{"formula": "amorphous HfO2 film surface with an areal OH density of 6.7/nm²", "case": "reaction O-[C6H15Si]* + HfCp(NMe2)3 → O-Hf(C5H5)(NMe2)2* + [C6H15Si]NMe2 (HfCp(NMe2)3 = (cyclopentadienyl)tris(dimethylamido)hafnium) at a full inhibitor layer of butyl(dimethylamino)dimethylsilane (bound by SiMe2(nBu)(NMe2) + H* → SiC6H15* + C2H7N; 2.5 per nm²), less one molecule per cell,, surface cell area 1.19 nm²", "xc": "rev-vdW-DF2//r²SCAN+rVV10", "remark": "not checked against measurements; from a constrained structure, not a true saddle; one patch of a glass that a learned potential made", "transition-state energy referenced to the reactants at infinite separation [eV]": 2.98, "activation barrier relative to the adsorbed state [eV]": 3.83}
{"formula": "amorphous Si3N4 with 4.3 NH2 and 4.3 NH per nm²", "case": "reaction Mo(PhEt)2 → Mo(PhEt)* + PhEt (Mo(PhEt)2 = bis(ethylbenzene)molybdenum), 1.16 nm² cell", "xc": "r²SCAN+rVV10", "remark": "this method missed its lab check on barriers; a lower path may exist; crowded by its periodic images; from a constrained structure, not a true saddle; its edge-sharing tetrahedra may be unusually reactive; one patch of a glass that a learned potential made; the slab has a lower form", "activation barrier relative to the adsorbed state [eV]": 1.82}